According to r²SCAN, Y3Mg3CuAuGa (space group P-6) has a maximum ρλ over the transport axes of 62.8 ×10⁻¹⁶ Ω m².

According to r2SCAN+U shifted to the HSE06 gap, spinel calcium ferrite has a long-wavelength index of refraction of 2.07, a high-frequency dielectric constant of 4.30, a refractive index at 589 nm of 2.16, an Abbe coefficient of 15, a direct-transition absorption onset at α = 1 × 10⁴ cm⁻¹ of 3.48 eV and a calculated absorption onset relative to the band gap of 0.05 eV.

At the r²SCAN level, Mn2ThSi2 (space group I4/mmm) shows a G of 78.3 GPa, a Young modulus of 188 GPa, a lateral contraction ratio ν of 0.20, a calculated density of 7.49 g cm⁻³, a bulk modulus of elasticity of 105 GPa and an A^U of 0.15.

According to r²SCAN, MoCs2IO4F5 (space group Cmc21) has an occupation n_2p per O atom of 4.8, a barycentre of the filled part of the O 2p band referenced to the valence band edge E_v of -1.76 eV, an occupation n_2p per F atom of 5.6 and a barycentre of the filled part of the F 2p band referenced to the valence band edge E_v of -2.48 eV.

According to r²SCAN, Al3RhY10 (space group P63/mmc) has a G of 23.7 GPa, a Young modulus of 62.1 GPa, a lateral contraction ratio ν of 0.31, a calculated density of 4.61 g cm⁻³, a bulk modulus of elasticity of 54.1 GPa and an A^U of 0.25.

At the r²SCAN level, V2AgS4 (space group C2/m) shows a mean atoms-in-molecules (AIM) basin volume for Ag of 18.0 Å^3, a mean atoms-in-molecules (AIM) basin volume for V of 9.1 Å^3 and a mean atoms-in-molecules (AIM) basin volume for S of 22.8 Å^3.

According to r²SCAN, BaTi2TeO8 (space group C2/m) has a magnitude of e²qQ/h at the Ti site of 17.0 MHz, a highest Ti NQR frequency of 3.41 MHz, a V_zz(Te) of -4.59 ×10²¹ V/m² and a η_Q(Te) of 0.45.

At the r²SCAN level, NpTl4F10 (space group C2/m) shows a total magnetic moment per atom of 0.0 Bohr magnetons per atom.